According to HSE06+D3, HfGeO3 in No. 148 has a net magnetization of 0.0 μB per atom.
According to r2SCAN meta-GGA, HgCuSI in No. 33 has a net magnetization of 0.0 μB per atom.
At the HSE06 hybrid DFT level, Tl4SnS4 in P21/c shows a net magnetization of 0.0 μB per atom.
According to optB86b-vdW, silicon monotelluride in No. 164 has a net magnetization of 0.0 μB per atom.
According to r2SCAN meta-GGA, MoW in No. 129 has a net magnetization of 0.0 μB per atom.
At the r2SCAN meta-GGA level, Zn15Pd2Sr2 in No. 166 shows a net magnetization of 0.0 μB per atom.
At the r2SCAN+U level, MnZnAg2O4 in No. 13 shows a net magnetization of 0.0 μB per atom.
According to r2SCAN meta-GGA, IrCa2O5 in No. 62 has a net magnetization of 0.0 μB per atom.
According to r2SCAN meta-GGA, Ta3Ba2RbO10 in No. 123 has a net magnetization of 0.0 μB per atom.
At the r2SCAN meta-GGA level, SrGd2O4 in Pnma shows a net magnetization of 0.0 μB per atom.
At the r2SCAN+rVV10 level, BaCuCl3 in P21/c shows a net magnetization of 0.0 μB per atom.
According to r2SCAN meta-GGA, Ba3P14 in No. 14 has a net magnetization of 0.0 μB per atom.
At the r2SCAN meta-GGA level, NbTa2O7F in No. 65 shows a net magnetization of 0.0 μB per atom.
According to r2SCAN+U, Cr2Ta2O11 in R-3m has a net magnetization of 0.0 μB per atom.
At the r2SCAN meta-GGA level, Ni6MoTi in No. 25 shows a net magnetization of 0.0 μB per atom.
According to r2SCAN meta-GGA, Mn3Mo3B4 in No. 38 (remark: the magnetic order is undecided) has a net magnetization of 0.0 μB per atom.
At the r2SCAN+rVV10 level, CaRu2P2 in I4/mmm shows a net magnetization of 0.0 μB per atom.
At the HSEsol level, NbSnSrNaO6 in No. 216 shows a net magnetization of 0.0 μB per atom.
At the r2SCAN meta-GGA level, CrGa2Te4 in No. 164 (remark: the magnetic order is undecided) shows a net magnetization of 0.5 μB per atom.
At the r2SCAN+rVV10 level, Bi2CaSe4 in No. 166 shows a net magnetization of 0.0 μB per atom.
At the r2SCAN+rVV10 level, CdSb2 in No. 98 shows a net magnetization of 0.0 μB per atom.
According to r2SCAN meta-GGA, SnGaSr in No. 194 has a net magnetization of 0.0 μB per atom.
According to r2SCAN+rVV10, SnCdGeAsP in No. 1 has a net magnetization of 0.0 μB per atom.
At the r2SCAN+rVV10 level, wurtzite zinc telluride shows a net magnetization of 0.0 μB per atom.
At the r2SCAN meta-GGA level, rubidium tellurite in No. 12 shows a net magnetization of 0.0 μB per atom.
At the HSE06 hybrid DFT level, HgMgTe2 in No. 115 shows a net magnetization of 0.0 μB per atom.
According to r2SCAN+rVV10, half-Heusler SnPtTh has a net magnetization of 0.0 μB per atom.
According to r2SCAN meta-GGA, Y2Mg3 in I4/mmm has a net magnetization of 0.0 μB per atom.
At the r2SCAN meta-GGA level, Y2CH in No. 156 shows a net magnetization of 0.0 μB per atom.
According to PBE0, Al6Ba2O11 in No. 58 has a net magnetization of 0.0 μB per atom.
At the r2SCAN meta-GGA level, Sn2Li2S3 in No. 12 shows a net magnetization of 0.0 μB per atom.
At the r2SCAN+rVV10 level, zirconium nitride fluoride in No. 14 shows a net magnetization of 0.0 μB per atom.